Task: estimate the MVS result for Li3PTeSe3 (Cm, monoclinic).
Answer: harmonic average of the effective mass of holes over crystal directions 1.196 mₑ

Q: What does GLLB-SC give for CaZn2P2 (P-3m1, trigonal)?
A: The harmonic average of the effective mass of holes over crystal directions is 0.259 mₑ.